* Sb$_{4}$SiTe$_{7}$ in No. 164, holes: r²SCAN+SOC (remark: The undoped crystal's own electrons and holes change the coefficient by 10 μV/K or more up to 10¹⁸ per cm³ at 300 K, up to 10¹⁹ at 600 K and up to 10²⁰ at 900 K, and the second set's often at heavier doping and lower temperature too. Those values hang on the gap, and on giving electrons and holes the same relaxation time. r2SCAN usually makes a gap too narrow. HSE06 gives these bands a gap of 0.08 eV) Seebeck coefficient at 600 K (doping 1e+18 per cm³) 91 μV/K, Seebeck coefficient at 600 K (doping 1e+21 per cm³) 37 μV/K
* rhombohedral EuP2Pb2 in R-3m: r²SCAN+rVV10 states at Fermi level with spin-orbit coupling 0.11 per eV per atom
* orthorhombic CsO6OsW in Imma, 189Os Mössbauer spectrum: r²SCAN isomer shift against a source of ¹⁸⁹Ir (Os) -0.01 mm/s, quadrupole coupling (Os) -10.97 mm/s, field gradient Vzz (Os) -15.4 ×10²¹ V/m², field gradient's asymmetry (Os) 0.14
* AuY$_{4}$PTe$_{2}$ in No. 10: r²SCAN+rVV10 field gradient Vzz (Au) -25.0 ×10²¹ V/m², field gradient's asymmetry (Au) 0.25, quadrupole coupling size (Au) 331 MHz, highest NQR line (Au) 167 MHz
* Ca2Sc2Si2O in I4/mmm, electrons: HSE06+SOC Seebeck coefficient at 300 K (doping 1e+18 per cm³) -19 μV/K, Seebeck coefficient at 300 K (doping 1e+19 per cm³) -22 μV/K, Seebeck coefficient at 300 K (doping 1e+20 per cm³) -39 μV/K, Seebeck coefficient at 300 K (doping 1e+21 per cm³) -19 μV/K
* Sc3TiCo8 in R3m: r²SCAN+SOC magnetic anisotropy constant -0.090 MJ/m³, magnetic anisotropy energy -0.010 meV per magnetic atom
* In$_{2}$Pt$_{2}$Ba in No. 15: r²SCAN field gradient Vzz (Pt) 24.3 ×10²¹ V/m², field gradient's asymmetry (Pt) 0.14
* PbMgHgF6 in P-31c: r²SCAN field gradient Vzz (Hg) 13.2 ×10²¹ V/m², field gradient's asymmetry (Hg) 0.00, quadrupole coupling size (Hg) 124 MHz, highest NQR line (Hg) 61.9 MHz